Calculated properties

At the RPBE ΔSCF on r2SCAN+rVV10 geometries level, a surface Ru atom (bonded to H and 9 Ru, and to C and Si of the adsorbate; 0.1 Å above the adsorbate-free surface's top heavy atom) beside reacted SiMe3Cl (split into C3H9Si (on Ru) and Cl (on Ru)) on pristine Ru(0001) (surface coverage 0.99 nm⁻²) (remark: its lab check passed, but had no case like this; other products may be lower) shows a BE(Ru 3d5/2) relative to the Fermi edge with single-line experimental calibration of 279.71 eV and a ΔEB(Ru 3d5/2) relative to the substrate line of -0.29 eV.